DFT results

r²SCAN+rVV10 predicts that Pd$_2$S (I$\bar{4}$3d, No. 220) has a magnetic moment of 0.0 μB/atom.
r²SCAN predicts that AlGaInMnO$_6$ (P3m1, No. 156) has a magnetic moment of 0.0 μB/atom.